DFT results

Calculations on o-ScRuSi with phonons alone in r2SCAN, at 300 K yield an electronic mean free path ℓ at T = 300 K calculated with r²SCAN of 2.2 nm.
With phonons alone in r2SCAN, at 300 K, we obtain for BaAg2Zn3 [P6/mmm] an electronic mean free path ℓ at T = 300 K calculated with r²SCAN of 4.1 nm.